compound; symmetry; case; method; result
In2AlP2As; Cm; +2% uniaxial strain along [010]; DFT (PBEsol); "a-axis lattice constant 13.57 Å; lattice parameter b 4.182 Å; cell parameter along the c axis 5.736 Å; crystal density 4.421 g/cm^3; mean nearest-neighbor separation 2.450 Å; d_min(Al–first shell) 2.360 Å"
BiSbS2; P3m1; -; PBE+D3(BJ); volume per atom 26.1 Å³ per atom